DFT results

(101)-oriented α-cristobalite SiO2 capped with 4.9 OCH3 per nm² of surface, reaction MoOCl4 → MoOCl4* (with its Mo=O added across a bond of the surface's Si, which opens), 1.63 nm² supercell, gas pressure 10 Pa | transition-state theory on HSE06-D3(BJ)//r2SCAN+rVV10 (remark: r2SCAN+rVV10 missed its lab check on sticking probabilities; the product can fall back, so it assumes a further step that takes 1 s; with estimated vibrations) | log10 of the net rate per site in s⁻¹ at 150 °C, ignoring competing reactions: -32.1 | log10 of the net rate per site in s⁻¹ at 250 °C, ignoring competing reactions: -26.3 | log10 of the net rate per site in s⁻¹ at 350 °C, ignoring competing reactions: -23.2 | log10 of the net rate per site in s⁻¹ at 450 °C, ignoring competing reactions: -21.9
clean (0001) surface of ruthenium, reaction HfCl4 → HfCl3* + Cl* at a full inhibitor layer of p-toluidine (bound by toluidine → C7H8N* + ½ H2; 1.9 per nm²), less one molecule per cell,, supercell area of 1.57 nm² | rev-vdW-DF2//r2SCAN+rVV10 (remark: not checked against measurements) | ΔE_TS (vs. separated reactants): -2.62 eV | activation barrier from the adsorbed state: 0.01 eV | ΔE‡ shift of the TS level by the inhibitor (inhibited − uninhibited, best site on each): -0.30 eV | energy of the adsorbed products relative to the separated reactants: -3.01 eV
TiN(100) (clean surface), reaction Mn(EtCp)2 → Mn(EtCp)* + EtCp* (Mn(EtCp)2 = bis(ethylcyclopentadienyl)manganese), 1.16 nm² supercell, gas pressure 10 Pa | transition-state theory on rev-vdW-DF2//r2SCAN+rVV10 (remark: this method missed its lab check on sticking probabilities; a higher saddle may lie on the way; a lower path may exist; a structure isn't fully relaxed; crowded by its periodic images; the adsorbed molecule has a nearly broken bond; the gas's spin state is unsure) | log₁₀ of the forward reaction rate per surface site (s⁻¹) at 250 °C, back reaction ignored: 4.2
non-crystalline HfO2 with 6.7 surface OH groups per square nanometer, reaction HfCl4 → HfCl3* + Cl* at a full inhibitor layer of octylphosphonic acid (bound by OctPO3H2 + OH* → PC8H17O3* + H* + H2O; 5.0 per nm²), 1.19 nm² supercell, gas pressure 10 Pa | transition-state theory on r2SCAN+rVV10 (remark: not checked against measurements; from a constrained structure, not a true saddle; one patch of a glass that a learned potential made; the final products' energy is unknown; the reference layer relaxed to a lower form; with estimated vibrations) | log10 of the net rate per site in s⁻¹ at 150 °C, ignoring competing reactions: -36.4 | log10 of the net rate per site in s⁻¹ at 250 °C, ignoring competing reactions: -29.8 | log10 of the net rate per site in s⁻¹ at 350 °C, ignoring competing reactions: -25.2
clean (110) surface of tungsten, reaction [C4H9O3P]H* + MoF6 → [C4H9O3P]MoF5* + HF at a full inhibitor layer of butylphosphonic acid (bound by BuPO3H2 → PC4H10O3* + ½ H2; 5.4 per nm²), less one molecule per cell,, supercell area of 1.48 nm² | rev-vdW-DF2//r2SCAN+rVV10 (remark: not checked against measurements; a higher saddle may lie on the way; an unconfirmed saddle; the reference layer relaxed to a lower form) | ΔE_TS (vs. separated reactants): -1.81 eV | activation barrier from the adsorbed state: 0.94 eV
clean (111) surface of copper, reaction [C4H9S]* + CoCp(CO)2 → C5H5* + [C4H9S]Co(CO)2 (CoCp(CO)2 = dicarbonyl(cyclopentadienyl)cobalt) at a full inhibitor layer of butanethiol (bound by BuSH → C4H9S* + ½ H2; 6.1 per nm²), 1.48 nm² supercell, gas pressure 10 Pa | transition-state theory on rev-vdW-DF2//r2SCAN+rVV10 (remark: not checked against measurements; an inhibitor lifts off the surface, over an unknown barrier; from a constrained structure, not a true saddle; its electronic state is in doubt; with estimated vibrations) | E_a(from adsorbed state, 250 °C) in the Arrhenius rate law: 3.66 eV | log10 k_fwd (k_fwd in s⁻¹, adsorbed reactant) at 250 °C: -22.7 | log10 of the reactive sticking probability at 250 °C: -37.6
clean a-Al2O3 surface, reaction Ru(tmm)(CO)3 → RuC7H6O3* (in which its C bonds to the surface's O; Ru(tmm)(CO)3 = tricarbonyl(trimethylenemethane)ruthenium), supercell area of 1.11 nm² | HSE06-D3(BJ)//r2SCAN+rVV10 (remark: r2SCAN+rVV10 missed its lab check on barriers; one patch of a glass that a learned potential made; the adsorbed molecule has a nearly broken bond) | activation barrier from the adsorbed state: 0.64 eV